Within PBEsol on HSE06 geometries, C on Al's site next to Zn on Al's site in alpha-Al2O3 (space group R-3c) (charge +2, spin 1, about C1 symmetry, nucleus: O with 4 Al at 1.88 to 2.05 Å, 4.48 Å from the atom with the most spin) (remark: the sign means little, as η is near 1) is found to have a quadrupole coupling eQVzz/h of ¹⁷O of -1.46 MHz.
Within RPBE on r2SCAN+rVV10 geometries, a polar Pca2_1 ZrO2(001) slab between the (110) faces of two molybdenum electrodes shorted together (8 cation planes thick, bcc Mo strained to fit the film, abrupt single-domain model, polarization counted from cubic fluorite, with 1 O added for each outermost cation at its top interface, polarized away from the top interface) (remark: the same calculation in HSE06 missed its lab check) is found to have an electron barrier (interface that the polarization points away from) of 1.45 eV, an electron barrier (interface that the polarization points toward) of 1.21 eV, a hole barrier (interface that the polarization points away from) of 2.49 eV and a hole barrier (interface that the polarization points toward) of 2.73 eV.
Within RPBE on rescaled r2SCAN geometries, a free-standing (100) slab, 1.06 nm thick, of TiN (space group Fm-3m) (5 atomic planes, ordered array of 5.6 H adatoms per nm² on the upper surface) (remark: not checked against measurements) is found to have an adsorption energy per H atom (against ½ H2, negative if bound, without zero-point energy) of 0.60 eV.
the gas-phase dissociation InCl2(hfac) → InCl(hfac) + Cl (hfac: hexafluoroacetylacetonato) was studied in ωB97M-V//ωB97X-D3(BJ) (remark: not checked against measurements), where its bond dissociation energy at 0 K equals 3.89 eV.
Within rev-vdW-DF2, the reaction 1/3 Al(CH3)3(g) + CoCl2(g) → Co(s) + 1/3 AlCl3(g) + CH3Cl(g) (remark: this method missed its lab check, putting depositions too far uphill) is found to have an electronic reaction energy of -2.32 eV, a reaction free energy with each gas at 1 bar (200 °C) of -2.02 eV, a reaction free energy with each gas at 1 bar (300 °C) of -1.96 eV and a reaction free energy with each gas at 1 bar (400 °C) of -1.90 eV.
Pd migration by the vacancy mechanism in Ru2Al3 (space group I4/mmm) (on Ru's site, paired with a vacancy of Ru) was studied in RPBE on r2SCAN geometries (remark: not checked against measurements), where its solute-vacancy binding energy (positive if they attract) equals 0.17 eV.
a substrate-free ZrO2 film with a thickness of 2 cation layers, cut parallel to the (111) plane of the polar Pca21 crystal (polar axis [001], substitutions of 2 F for one O, 4 per side per 46 Å², surfaces named by the polarization before relaxation) was studied in r2SCAN+rVV10 (remark: not checked against measurements; the film left that phase as it relaxed, and what it became depends on the search; the phase may yet survive in DFT), where its change from the bulk in the spacing between cation layers 1 and 2 (counted from the polarization's positive face) equals 10.9 %.
Within RPBE//rev-vdW-DF2, the surface reaction HF* + O* → OH* + F* on the Ir(100) surface (remark: no saddle was found on the path; the top lies below the separated reactants or products) is found to have an energy of the proposed path's top above the separately adsorbed reactants of -0.12 eV.
The recoil ejection of Cl from the surface of Cl/Ru(0001) at a coverage of 15.9 atoms/nm² (T = 0 K, cell area A = 0.76 nm², E_recoil = 3.496 eV, outward and ⊥ surface, outermost Cl bound to 1 surface Ru, single trajectory) was studied in r2SCAN molecular dynamics, where its gain in potential energy (at 13.69 fs) equals 0.61 eV, its gain in potential energy (at 25.8 fs) equals 1.31 eV, its gain in potential energy (at 43.33 fs) equals 1.93 eV, its gain in potential energy (at 68.72 fs) equals 2.34 eV, its gain in potential energy (at 98.86 fs) equals 2.57 eV and its gain in potential energy (at 134.59 fs) equals 2.55 eV.
interstitial O near the interface of amorphous Al2O3 on amorphous InGa3Zn2O8 (0.9 Å into the amorphous InGa3Zn2O8 from interface 2, bonded to 1 Al + 1 Ga + 1 O at charge +2, bonded to 1 Ga + 1 In + 1 Zn at charge -2, Fermi level at the VBM of amorphous InGa3Zn2O8, against O2 molecules) was studied in hybrid DFT (HSE06) (remark: one site in one model; the defect moves or rebonds away from this site; not checked against measurements), where its formation energy (charge +1) equals 0.42 eV.
F at the O position next to an O vacancy in ZrSiO4 (space group I41/amd) (charge -2, spin 1/2, about Cs symmetry, nucleus: O with 1 Si at 1.62 Å and 2 Zr at 2.13 to 2.26 Å, 3.88 Å from the atom with the most spin, mean of 2 alike) was studied in r2SCAN on HSE06 geometries, where its net spin on the atom (in its Voronoi cell) equals 0.021 electrons.
Within r2SCAN with half a core hole, an O atom (neighbours Ga at 1.80 Å (which has 3 O), Ga at 1.86 Å (4 O), Zn at 1.99 Å (4 O); 2.76 Å from the defect) at an O vacancy (charge +2; the missing O was bonded to 2 Ga and 1 Zn; nearest metals Ga at 2.1 Å, Zn at 2.6 Å, Zn at 3.0 Å, Ga at 3.3 Å and Zn at 3.4 Å) in amorphous Ga-Zn oxide (Ga:Zn = 1:5) (1 eV broadening, energy scale calibrated to ZnO's measured peak) (remark: not checked against measurements; a learned potential made the glass) is found to have a peak cross-section of the O K-edge absorption (1st of 2 peaks) of 0.58 Mb and a peak cross-section of the O K-edge absorption (2nd of 2 peaks) of 1.22 Mb.